Task: estimate the rev-vdW-DF2 result for subsurface oxygen occupying an interstitial position in Si-terminated PtSi(011) (b < a < c, O adlayer at 5.1 nm⁻² (4/cell), most weakly held adatom, most stable site in the 2.37–4.73 Å depth range, coadsorbed atoms left on the surface) (remark: the layer reconstructs the surface, and other reconstructions may be lower; a host atom moved far off its site).
Answer: maximal host-lattice displacement u_max produced jointly by all O atoms in the cell 1.55 Å and lattice distortion energy of the host per cell, induced by all O atoms together 4.10 eV

Task: estimate the rev-vdW-DF2 result for the transition state for H diffusion into Co/Si-terminated CoSi2(110) (H overlayer of areal density 9.9 nm⁻² (8 atoms per cell), most weakly held atom between its optimal sites on the surface and no more than 2.15 Å beneath it, remainder left adsorbed) (remark: the saddle leads to a state with another adatom moved).
Answer: maximal host-lattice displacement u_max produced jointly by all H atoms in the cell 0.38 Å and lattice distortion energy of the host per cell, induced by all H atoms together 0.55 eV

Task: estimate the rev-vdW-DF2 result for atomic F on the Ti(0001) surface (1.9 F atoms/nm², most stable site) (remark: magnetic, but relaxed without spin).
Answer: maximal displacement magnitude among host atoms 0.09 Å and host deformation energy 0.05 eV

Task: estimate the rev-vdW-DF2 result for interstitial B in the Ru(10-11) subsurface (B coverage of 1.5 atoms/nm², most favorable site 2.15 to 4.3 Å beneath the surface).
Answer: maximal displacement magnitude among host atoms 0.18 Å and host deformation energy 0.91 eV

Q: What does rev-vdW-DF2 give for subsurface interstitial C under the Ni/Si-terminated NiSi(010) surface (axes b < a < c, 1.7 C atoms/nm², most stable site 2.15 to 4.3 Å deep) (remark: metastable, as a structure with a displaced host atom lies lower)?
A: The maximal displacement magnitude among host atoms is 0.67 Å and the host deformation energy is 1.11 eV.

Task: estimate the rev-vdW-DF2 result for the transition-state structure for O diffusing into IrSi(011) (Si termination) (axes b < a < c, the most weakly bound atom of an adsorbed layer of 5.1 O atoms/nm² (4 per cell), with the others left on the surface, between its most stable site on the surface and that up to 2.15 Å deep) (remark: the layer reconstructs the surface, and other reconstructions may be lower; a whole plane shifted sideways, so it may depend on the slab's size; the saddle leads to a state with another adatom moved).
Answer: maximal host-lattice displacement u_max produced jointly by all O atoms in the cell 1.66 Å and lattice distortion energy of the host per cell, induced by all O atoms together 3.41 eV

Task: estimate the rev-vdW-DF2 result for interstitial carbon beneath the stepped Rh(211) surface (most stable subsurface site within 2.15 Å of the surface, 1.4 C per nm²).
Answer: maximal displacement magnitude among host atoms 0.25 Å and host deformation energy 0.64 eV